{"compound": "InGaZnO4 with an amorphous structure", "system": "Zn atom (neighbours O at 1.85, 1.91, 1.96 and 2.16 Å; nearest metal Zn at 2.75 Å; 2.4 Å from the defect) at an O vacancy (charge +2; the missing O was bonded to 1 In, 1 Ga and 1 Zn; nearest metals In at 2.1 Å, Ga at 2.3 Å, Zn at 2.4 Å, In at 3.0 Å and In at 3.4 Å)", "method": "r2SCAN", "remark": "not checked against measurements; a learned potential made the glass; without the cell's charged background, about 0.2 eV higher per unit of positive charge; with the core hole its sign may differ", "initial-state Zn 1s binding-energy shift (relative to its element's mean in the defect-free film) [eV]": 0.33, "initial-state Zn 1s binding-energy shift (relative to the same atom without the defect) [eV]": 0.48}